DFT results

We ran HSE on neutral antisite Ni on the Cu sublattice in Ru2NiCu [P2/m] (32 atoms per supercell) and found that its DOS near EF (about ±0.4 eV) is 0.828 states/eV per atom. We ran r²SCAN on V4Ni3 [P6/mmm] and found that its cell volume per atom is 11.9 Å³/atom. When P at the Sb position in Sb2Se2Te [R-3m] (1 out of 14) is calculated with N12-SX, the calculated maximum gap around the Fermi energy is 1.039 eV and the calculated energy gap between occupied and unoccupied states is 1.039 eV. We ran r2SCAN+SOC on WMo2Al8 [C2/m] (remark: doubtful: it includes the strain energy of another functional's geometry) and found that its ΔHf is -0.31 eV/atom. When Zn at the Sb position in a sheet of SbBO3 (1 out of 6) is calculated with HSE, the lattice constant a is 4.428 Å, the cell length b is 4.776 Å, the geometric thickness (center to center of the outermost atoms) is 4.183 Å, the average of the 3 shortest interatomic distances from the doping site is 1.966 Å and the change in the in-plane area per atom is -7.982 %. We ran HSE on Mg4S3Te [P-4m2] and found that its median optical transition energy is 7.369 eV. When Ce substituting for Zr in ZrTiSe4 [P2/m] (1 in 4) is calculated with rVV10, the DOS near EF (about ±0.4 eV) is 0.496 states/eV per atom. We ran HSE on monoclinic barium carbonate [P2_1/m] and found that its lattice constant a is 4.563 Å, its cell length b is 5.292 Å and its unit cell dimension c is 7.005 Å. When a neutral Sb vacancy in KInSbH [R3m] (52-atom supercell, referenced to the pure elements) is calculated with GAM (remark: doubtful: it includes the strain energy of another functional's geometry), the E_f is 1.51 eV. When Li2NbO3 [C2/m] is calculated with BEEF-vdW, the calculated min. direct gap is 1.033 eV. We ran OFR2 on RbKCaH4 [I4mm] (remark: doubtful) and found that its directional harmonic mean hole mass ⟨1/mh*⟩⁻¹ is 2.192 m_e. When Mg2LaAg [F-43m] is calculated with DFT-LDA, the DOS near EF (about ±0.4 eV) is 0.613 states/eV per atom. When a nanosheet of HfSeH2 [R-3m] (N = 2 layers) is calculated with TASK, the electron effective mass is 0.76 m_e. When the (001) surface of CoSn4 [I41/acd] (17.3 Å film) is calculated with HSE, the vacuum work function is 4.52 eV. We ran DFT-LDA on Cs3RbAu4O4 [Imm2] (remark: doubtful: it includes the strain energy of another functional's geometry) and found that its RbAuO–CsAuO mixing energy (I4/mmm endmembers as reference) is 4.075 meV per atom. When NpPd3(0001) [P6_3/mmc] (21.3 Å slab) is calculated with DFT-LDA, the calculated energy gap is 0.00 eV. We ran TM on BaSrTiMnSe6 [P3m1] (remark: doubtful: it includes the strain energy of another functional's geometry) and found that its ΔHf is -1.34 eV/atom. We ran mBEEF on In at the Sn position in Zr3Nb2Sn3 [P6_3/mcm] (1 out of 12) (remark: doubtful: it includes the strain energy of another functional's geometry) and found that its substitution energy is 0.59 eV. We ran PET-OMat-S (machine-learned potential) on HfTa4Nb5 [P4/mmm] (remark: without LO-TO splitting) and found that its highest phonon wavenumber at q = 0 (without LO–TO splitting) is 187 1/cm. We ran MACE-MPA-0 (machine-learned potential) on a neutral La vacancy (8-fold site) in La8SiBi5 [I-4] (28-atom supercell, referenced to the pure elements) and found that its E_f is 1.73 eV. When Zr2CrZn(110) [P4/mmm] (9.2 Å slab) is calculated with HSE (remark: doubtful: it includes the strain energy of another functional's geometry), the γ_surf is 0.77 J/m². When F at the O position (next to 1 Fe and 1 Mn) in Sr3MnFeO7 [I4mm] (1 out of 28) is calculated with vdW-DF-cx (remark: doubtful: it includes the strain energy of another functional's geometry), the substitution energy is -1.62 eV. We ran HSE on a neutral H vacancy (site 1 of 4) in ZnN2H4Te [P2_1] (32 atoms per supercell) and found that its average nearest-neighbor outward relaxation at the defect site is 0.166 Å and its displacement d_max of the most displaced host atom is 0.522 Å. We ran HSE on Ba at the Cs position (site 2 of 2) in Cs3As2Cl9 [P-3m1] (1 out of 6) and found that its calculated maximum gap around the Fermi energy is 1.875 eV, its calculated energy gap between occupied and unoccupied states is 1.875 eV, its cell spin magnetic moment is 1 Bohr magnetons and its largest atomic spin magnetic moment is 0.412 Bohr magnetons. When Ru substituting for Lu in LuVO4 [C2/c] (1 in 4) is calculated with r²SCAN, the substitution energy is 9.69 eV. When Ba3GeO [Pm-3m] is calculated with MACE-MPA-0 (machine-learned potential), the Hill shear modulus is 21.99 GPa, the E_Hill is 55.98 GPa, the elastic stiffness constant C11 is 78.55 GPa, the elastic stiffness constant C12 is 22.39 GPa, the elastic stiffness constant C44 is 18.65 GPa and the Poisson's ratio (Voigt–Reuss–Hill average) is 0.273. We ran GGA-PBEsol on Sn at the Ru position in Ru2Cl5I [Amm2] (1 out of 8) (remark: doubtful: it includes the strain energy of another functional's geometry) and found that its substitution energy is -0.28 eV. When Sc4PdCu2Ga(10-10) [R-3m] (4.0 Å slab) is calculated with HSE, the DOS near EF (about ±0.2 eV) is 0.703 states/eV per atom. When SnGeSe4(101) [P-42c] (10.1 Å slab) is calculated with HSE, the electron affinity (EA) is 4.29 eV. We ran r²SCAN on neutral interstitial Ar in Ca6AuAg [I4/mmm] (32 atoms per supercell) and found that its displacement d_max of the most displaced host atom is 0.383 Å. When F substituting for O in Sr5Bi2O2 [P4/mmm] (1 in 8) is calculated with GGA-PBEsol, the substitution energy is -0.23 eV. We ran PET-OMat-S (machine-learned potential) on CoPt2Cu [R-3m] and found that its bulk modulus K is 197 GPa.